Simulation summary

[MACE-MPA-0 (machine-learned potential)] Nb1 W6 (space group R-3m, no. 166): shear modulus (Hill average) = 139.7 GPa, Young's modulus (Hill average) = 370.1 GPa, elastic constant C11 = 531.8 GPa, elastic constant C12 = 256.0 GPa, elastic constant C13 = 270.5 GPa, elastic constant C33 = 508.7 GPa